Simulation summary

As measured, Ca2MgSi2O7 (P-421m) has a density of 2.94 g/cm³ (akermanite, from specific gravity). According to r²SCAN, Ca2MgSi2O7 (P-421m) has a theoretical density of 2.97 g/cm^3, a signed distance to the hull of all other phases (positive above) of 21 meV/atom and an atomization energy per atom of 6.15 eV/atom.
At the r²SCAN level, the (10-10) surface of Fe6Ga (R-3m) shows a work function Φ of 4.1 eV.
According to HSE06+D3, Cd2ZnTe2Se (Cmc21) has a computed minimum direct energy gap of 1.85 eV, a computed band-gap energy (incl. SOC) of 1.62 eV, a theoretical density of 5.90 g/cm^3 and a signed distance to the hull of all other phases (positive above) of 29 meV/atom.
At the r²SCAN level, Fe3Ge2 (R-3m) shows an enthalpy of formation of 0.0 eV/atom.
At the r²SCAN+rVV10 level, the (131) surface of Tm2NiSn6 (Cmmm) (NM calculation) shows a work function Φ of 4.2 eV.
According to r²SCAN, Hf2Zr3In3 (P63/mcm) (remark: the magnetic order is undecided) has a maximum local moment m_max of 0.22 Bohr magnetons, a μ_0M_s of 0.07 T, an absolute spin polarisation at the Fermi level of 16 % and an energetic preference for ferromagnetism over the lowest-lying alternative ordering of 4 meV per magnetic atom.
According to r²SCAN+rVV10, C2H9P2O6N (P-1) has an enthalpy of formation of -1.1 eV/atom.
At the r²SCAN level, the (102) surface of ThMoC2 (Pnma) shows an E_surf of 1.8 J m-2.
At the r²SCAN level, ZrTaN3 (Ibca) shows a net magnetization of 0.0 μB/atom.
According to r²SCAN, the (001) surface of Sr3Ga2O6 (I4/mmm) has an ionisation energy of 4.3 eV.
According to r²SCAN+U, CaFe2Si4O12 (C2) has a net magnetization of 0.0 μB/atom.
According to r²SCAN, LiAlTiO4 (P4322) has an enthalpy of formation of -3.1 eV/atom.
According to r²SCAN, K2CdZnF6 (Fm-3m) has an enthalpy of formation of -2.8 eV/atom.
Experiment gives SiC (P63mc) a band gap of 3.26 eV (4H, 300 K). At the HSE06 level, 4H-SiC (P63mc) shows a computed electronic band gap of 3.1 eV.
At the r²SCAN+U level, Bi2Fe4O9 (Pbam) shows a shear modulus of 45 GPa and a Young's modulus of 116 GPa.
At the HSE06 level, HAsO3 (P-1) shows a computed electronic band gap of 4.9 eV.
According to r²SCAN, BaCd (Pm-3m) has a theoretical density of 5.45 g/cm^3, a signed distance to the hull of all other phases (positive above) of -22 meV/atom, an atomization energy per atom of 1.90 eV/atom and a Fermi-level density of states of 0.71 per eV per atom.
According to diffusion Monte Carlo on cohesion (with LDA's fixed nodes, against r²SCAN+rVV10), CsTe4 (Pbcm) has a ΔE_coh (DMC − DFT) of -0.13 eV/atom.
According to diffusion Monte Carlo on cohesion (with LDA's fixed nodes), YBO3 (Cmcm) has a cohesive energy E_coh from diffusion quantum Monte Carlo of 7.18 eV/atom.
According to r²SCAN, the (001) surface of Gd2Co2Al (Immm) has a work function Φ of 2.2 eV.
According to r²SCAN, BaIn2 (Imma) has an enthalpy of formation of -0.7 eV/atom.
At the PBEsol+DMFT at 600 K with a fixed double counting, paramagnetic level, TiMo3Mn2B4 (Amm2) shows a DMFT gap in the paramagnetic phase of 0.0 eV, a largest equal-time local moment along one axis in DMFT of 2.48 Bohr magnetons and a largest dynamically screened local magnetic moment along a single axis in the paramagnetic phase (DMFT) of 1.70 Bohr magnetons.
According to r²SCAN+U, KFeF4 (Cmcm) has a bulk modulus of 50 GPa.
According to r²SCAN, the (001) surface of Ti4VGe3 (I4/mcm) has an E_surf of 1.8 J m-2.
According to r²SCAN, LaNiGe3 (I4mm) has an atomic volume of 19 Å3/atom.
According to isotropic Eliashberg theory in PBEsol, Ti3NbAl2 (P-3m1) has a superconducting transition temperature from isotropic Eliashberg theory of 4.8 K.
At the r²SCAN level, Ba2GeAs2 (P21/c) shows a bulk modulus of 36 GPa.
According to AFQMC on cohesion (against r²SCAN+rVV10), Cs3AsS4 (I-43m) has a cohesive energy correction ΔE_coh from AFQMC of -0.04 eV/atom.
According to rev-vdW-DF2, Sb8Se3 (R-3m) has a theoretical density of 6.22 g/cm^3, a signed distance to the hull of all other phases (positive above) of 7 meV/atom and a Fermi-level density of states of 0.07 per eV per atom.
According to r²SCAN, the (001) surface of Ba3AlSb3 (Cmce) has an ionisation energy of 3.3 eV.
At the r²SCAN level, ThFe4B (P6/mmm) shows an enthalpy of formation of -0.1 eV/atom.
According to r²SCAN, SrMnN2 (P21/c) has an enthalpy of formation of -0.8 eV/atom.